ScAlSn (Cmcm, No. 63) by DFT (r2SCAN) => calculated fundamental gap including spin–orbit effects 0.00 eV
Sr2PdAu3Sn4 (P-4m2, No. 115) by DFT (r2SCAN) => spectral reflectance R(λ) at 450 nm 44 %, spectral reflectance R(λ) at 550 nm 48 %, spectral reflectance R(λ) at 633 nm 58 %, spectral reflectance R(λ) at 650 nm 60 %
FrAuH2 (R-3m) by r²SCAN+rVV10 => in-plane (ab) electron effective mass 0.39 m_0, electron effective mass along c 0.35 m_0
SrMg6Ga2 (P4/mmm, No. 123) by DFT (r2SCAN) => average Bader charge of Sr 1.35 e, average Bader charge of Mg 0.54 e, average Bader charge of Ga -2.28 e